Computed values

Formula & Symmetry & Case & Theory & Remark & Result \\
\hline
SnCdCu$_2$Te$_3$S & Cm & - & HSE06 & - & computed bandgap 0.73 eV \\
Ir$_3$Ru & P6$_3$/mmc & - & r2SCAN & - & magnetic moment per atom 0.00 μB per atom \\
AlGaO$_3$ & C2/c & (201) surface plane & r2SCAN & - & surface energy σ 1.42 J m⁻² \\
YK$_4$Sb$_3$Te$_8$ & P4$_3$32 & - & HSE06 & - & computed band gap with SOC 1.56 eV \\
B$_{37}$N$_{35}$ & Cm & - & HSE06 & - & computed bandgap 2.39 eV \\
RbNa2 & P63/mmc & - & r2SCAN & - & shear modulus μ 3 GPa; Young's modulus (Y) 7 GPa \\
Na$_2$PtO$_6$H$_6$ & P-3 & - & HSE06 & - & computed smallest direct gap 4.51 eV \\
As$_2$Te$_2$S & R-3m & - & r²SCAN+rVV10 & - & shear modulus μ 23 GPa; Young's modulus (Y) 58 GPa \\
SnPt$_5$Hf & P4/mmm & $\mathrm{V_{Pt}}$[0], at the Pt-rich extreme & LDA & - & formation enthalpy 1.80 eV \\
Ti4Ge3 & I-43d & (211) surface & r2SCAN & - & surface energy σ 1.95 J m⁻² \\
Tc$_3$Zr$_4$BaSb & Cmmm & - & r2SCAN & - & surface energy γ of the lowest-energy face in its most stable termination 0.11 J m⁻²; Φ (lowest-energy face, lowest-energy termination) 1.88 eV \\
AlBaSi & P-6m2 & (10-11) surface plane & r2SCAN & on the Si side of (10−11), nearest to Ba and Si & ΔE‡_diss from NH$_3$(g) (r²SCAN) 0.16 eV; r²SCAN barrier height ΔE‡ for dissociating adsorbed NH$_3$ 0.82 eV; transition-state energy E$_{TS}$ for dissociative adsorption of NH$_3$ (r²SCAN) 0.16 eV; r2SCAN final-state (FS) energy of NH$_3$ split into neighbouring adsorbates -0.85 eV \\